Computed values

α-cristobalite SiO2(101) with 4.9 single silanols per nm², loss peak (mostly the O-H stretch of OH bonded to La) in the infrared difference spectrum (after less before, reacting groups only, field normal to the surface, 20 cm-1 line width) of the step La-O-H* + Hf(NMe2)4 → La-O-Hf(NMe2)3* + HNMe2 (earlier: LaCp3 binds at O-H and loses Cp as CpH, then H2O replaces the grafted group's Cp with OH, releasing CpH (twice)), 1.6 nm² cell / r2SCAN+rVV10 (remark: such values missed their lab check in r2SCAN+rVV10; other bonds also changed, which the equation doesn't show; the product may have lower forms) / harmonic wavenumber 3864 cm-1